With r2SCAN with HSE06's opening, we obtain for an a-SiO2/largely crystalline HfO2 stack with a dipole layer of 50% Ca/50% Zr oxide (remark: a learned potential made the glass) a calculated slab gap of 4.949 eV.
With r2SCAN+rVV10 with HSE06 band edges, we obtain for the SrSiO3 (10-1) [C2/c]/YVO4 (100) [I41/amd] heterojunction a valence offset (film less substrate) of 0.25 eV and a conduction offset (film less substrate) of 2.25 eV.
With r2SCAN with HSE06 band edges, we obtain for Ni3Sb/GaN (0001) (remark: this method failed its lab check) an electron barrier of 0.67 eV and a hole barrier of 2.48 eV.
Calculations on the BeO (10-10) [P63mc]/RuAl (100) [Pm-3m] interface with r2SCAN+rVV10 (remark: an idealized interface; this method failed its lab check) yield an inverse interface capacitance with relaxed ions of -1.2 m²/F and an added equivalent oxide thickness with relaxed ions of -0.4 Å.
Calculations on ScSi on Ge(110) with r2SCAN with HSE06 band edges yield an electron barrier of 0.44 eV and a hole barrier of 0.21 eV.
With DFT (r2SCAN), we obtain for GdSi/AlSb (001) an interface energy of 0.26 J/m².
Calculations on monolayer MoSi2N4 on W(111) with r2SCAN+rVV10 yield a unrelaxed work of separation of 0.507 J/m², a spacing of 2.80 Å, a work function of the contact of 4.327 eV and a change of vacuum level on adding the sheet of -0.805 eV.
Calculations on the ZnPdF6 (01-12) [R-3]/Ga2O3 (01-12) [R-3c] heterojunction with r2SCAN+rVV10 with HSE06 band edges yield a valence offset (film less substrate) of -0.60 eV and a conduction offset (film less substrate) of -1.33 eV.
With r2SCAN+rVV10, we obtain for the Ba3W2O9 (11-20) [R-3c]/LaCuO2 (11-20) [R-3m] interface a work of separation of 0.75 J/m², a shortest distance across of 2.44 Å and an interface dipole of -1.00 eV.
With r2SCAN+rVV10, we obtain for Ccce AuSn4(010) on C2/m CuAl(001) a work of separation of 1.93 J/m², a shortest distance across of 2.62 Å and a contact potential of -0.22 eV.
Calculations on the GeTe (100) [Fm-3m]/Ge (100) [Fd-3m] heterojunction with r2SCAN+rVV10 with HSE06 band edges yield a valence offset (film less substrate) of 0.54 eV and a conduction offset (film less substrate) of 0.15 eV.
With r2SCAN with HSE06 band edges, we obtain for VPd3/InAs (110) (remark: this method failed its lab check) an electron barrier of -0.34 eV and a hole barrier of 0.59 eV.